{"formula": "Ru at the Cu(111)/TiN(111) coincidence interface with Ti-terminated TiN", "case": "interfacial solute density of one atom per 0.66 nm², 4:3 surface cells in coincidence at 30°, TiN side strained by -2.4% and -2.4%", "xc": "RPBE", "remark": "the same calculation in r2SCAN missed its lab check; an idealized interface, with no sites tried inside the TiN; the conductor would break within itself first", "solute-induced change in the work of separation per solute atom in the Rice-Wang model, solute on the TiN side after fracture (negative = embrittling) [eV]": -0.02}
{"formula": "Cu2O(100) with 5.6 bridging OH/nm² (model of native copper oxide)", "case": "reaction O-H* + Ru(tmm)(CO)3 → O-Ru(CO)3(tmm·H)* (Ru(tmm)(CO)3 = tricarbonyl(trimethylenemethane)ruthenium) at a full inhibitor layer of ethanol (bound by EtOH + OH* → C2H5O* + H2O; 5.6 per nm²), less one molecule per cell,, 1.43 nm² surface unit cell, gas-phase pressure of 10 Pa", "xc": "transition-state theory on rev-vdW-DF2//r²SCAN+rVV10", "remark": "not checked against measurements; with estimated vibrations", "log k (base 10, k in s⁻¹) for the surface reaction from the adsorbed state at 250 °C": -7.7}